Computed values

We ran DFT-PBEsol on ordered Si0.5Ge2.5N4 in Pm, monoclinic (+0.75% uniaxial strain along [001]) and found that its electron effective mass is 0.29 m0. We ran DFT-PBE on PbSnO3 (lead metastannate) in Amm2, orthorhombic and found that its electron effective mass is 0.26 m0. We ran DFT (LDA) on ordered AlTe0.5Se0.5 in P3m1, trigonal and found that its electron effective mass is 0.44 m0. We ran DFT-PBE on monoclinic ZrO2 in P21/c (+2.4% shear strain between [010] and [001]) (remark: doubtful: the differences between the cells may be largely numerical noise or rounding) and found that its electron effective mass is 1.69 m0. We ran PBE+D3(BJ) on CaCdCl4 in P2/m and found that its electron effective mass is 0.49 m0. When ordered SrZr0.5Hf0.5O3 in P4/mmm, tetragonal (on the lattice of Sr2ZrTiO6) is calculated with DFT (LDA), the electron effective mass is 0.46 m0. When HgP4 in P21/c, monoclinic is calculated with AM05, the electron effective mass is 0.34 m0. We ran WC on Pb3ZrTi2O9 in Cm, monoclinic (+0.5% biaxial strain in the (001) plane) (remark: doubtful) and found that its electron effective mass is 0.84 m0. When ScAsO4 in I-4 (on the lattice of ScPO4) is calculated with DFT-r2SCAN, the electron effective mass is 0.82 m0. When BaPbZr2O6 in Pmm2 (-1.2% uniaxial strain along [100]) is calculated with DFT-PBE, the electron effective mass is 0.70 m0. We ran DFT-PBEsol on ordered AlAs0.75Sb0.25 in Cm, monoclinic (-0.5% biaxial strain in the (010) plane) and found that its electron effective mass is 0.11 m0. We ran DFT-PBEsol on Mg2Zn3O5 in I-4m2 (-1.5% uniaxial strain along [001]) (remark: doubtful: the differences between the cells may be largely numerical noise or rounding) and found that its electron effective mass is 0.24 m0. We ran DFT-PBE on Rb2Se5 in P212121, orthorhombic (remark: doubtful: the k-points may have missed a band edge, or a crossing of bands) and found that its electron effective mass is 1.05 m0. When ordered Sn0.5Si0.5O2 in P2, monoclinic is calculated with PBE+D3(BJ), the electron effective mass is 0.47 m0. We ran DFT-PBE on ferroelectric LN (remark: doubtful) and found that its electron effective mass is 1.13 m0. When ZrHf3O8 in Cm is calculated with PW91, the electron effective mass is 0.62 m0. When MgGeO3 in P4mm (at 0.5 GPa) is calculated with DFT (LDA), the electron effective mass is 0.24 m0. We ran DFT-PBEsol on BaSrHf2O6 in Cmmm and found that its electron effective mass is 0.47 m0. When Ga2S2Te in I41md is calculated with DFT-r2SCAN, the electron effective mass is 0.43 m0. When ScInO3 in R3c, rhombohedral is calculated with DFT-PBE, the electron effective mass is 0.40 m0. We ran DFT-PBE on BaPbSn2O6 in P4/mmm (+1.6% biaxial strain in the (001) plane, other dimensions held) and found that its electron effective mass is 0.18 m0. When cubic PTO is calculated with WC (remark: doubtful), the electron effective mass is 0.64 m0. We ran DFT (LDA) on PAsO4 in Pnma, orthorhombic (-1% biaxial strain in the (100) plane) and found that its electron effective mass is 1.19 m0. When B2NP in Pmm2, orthorhombic (at 1.5 GPa) is calculated with rev-vdW-DF2, the electron effective mass is 0.89 m0.